Simulation summary

bare Ru(0001) slab, MoCl5 adsorbed on a full inhibitor layer of acetylacetone (enol) (bound by Hacac → C5H7O2* + ½ H2; 2.5 per nm²), 1.57 nm² periodic slab model by transition-state theory on rev-vdW-DF2//r²SCAN+rVV10 (remark: not checked against measurements; it binds more strongly between the inhibitors; the adsorbed precursor is ionized, so this holds only at about one per cell; with estimated vibrations) => Arrhenius activation energy of molecular desorption (400 °C) 1.37 eV, log10 of the rate constant of molecular desorption in s⁻¹ (250 °C) 3.6, log10 of the rate constant of molecular desorption in s⁻¹ (400 °C) 6.6, log10 of the rate constant of molecular desorption in s⁻¹ (550 °C) 8.4
Rh(PF3)4(ads) on RhAl(110) with Al/Rh termination by rev-vdW-DF2 (remark: this method missed its lab check) => formation energy (against Rh(s), HF(g), PH3(g) and H2(g)) -9.00 eV